Simulation summary

compound; symmetry; system; method; remark; result; experiment
ordered W0.5Mo0.5O3; Amm2; uniaxial strain ε = +3% along [010]; PBE0@PBE; -; computed minimum direct energy gap 3.942 eV; -
SbNbC2; -; 2D sheet, uniaxially strained in-plane by +2.4%, normal to a shortest lattice vector; GGA-PBE; doubtful; electron affinity (EA) 5.10 eV; -
ZrGe2SiO8; C2; +3% biaxial strain in the (001) plane, other dimensions held; GGA-PBE; -; "energy difference ΔE with respect to the unstrained lattice 2.509 meV per atom; ⟨σ∥⟩ (tension positive) 0.769 GPa"; -
Se; Pmc21; at 4.5 GPa; GGA-PBE; -; "crystal density 6.102 g/cc; average nearest-neighbor distance ⟨dNN⟩ 2.628 angstrom; min. NN distance for Se 2.628 angstrom"; Se (phase not stated) at ambient pressure: density = 4.79 g/cm³ (given as specific gravity)
TaSnS4; P-6m2; -; rVV10; without LO-TO splitting; maximum zone-center phonon frequency (no LO-TO splitting) 369 cm-1; -
cubic AlP; -; -; GGA-PBE; -; atomic volume 20.9 A^3/atom; -
Ga3AlIn2N6; P31m; -; r²SCAN; -; "minimum optical phonon frequency ω_min at the Γ point (imaginary modes negative) 122.3 cm-1; ⟨ε∞⟩ 5.825; directionally averaged long-wavelength refractive index 2.413"; -
BaSrHfRuO6; F-43m; -; MACE-MPA-0 (machine-learned potential); -; bulk modulus B 167 GPa; -